With GGA-PBEsol, we obtain for the (101̄0) face of HfRuGa (P6̄2m, no. 189) (18.2-Å-thick slab) a near-Fermi-level density of states (DOS, window half-width ≈ 0.2 eV) of 0.517 states/eV per atom. With v2-sregTM, we obtain for the (100) surface of SrFeRhAs2 (I-4m2) (7.9 Å film) a near-Fermi-level density of states (DOS, window half-width ≈ 0.2 eV) of 0.444 states/eV per atom, a spin polarisation near the Fermi level of 7.10 % and a largest local magnetic moment (spin contribution) of 2.184 μB. With TM, we obtain for the (110) surface of La2AlSi (P21/m) (10.0 Å film) a near-Fermi-level density of states (DOS, window half-width ≈ 0.2 eV) of 0.726 states/eV per atom. With r²SCAN+SOC, we obtain for the (0001) face of Mg₄PdAu₂ (R3̄m, no. 166) (7.3-Å-thick slab) (remark: doubtful) a near-Fermi-level density of states (DOS, window half-width ≈ 0.2 eV) of 0.381 states/eV per atom.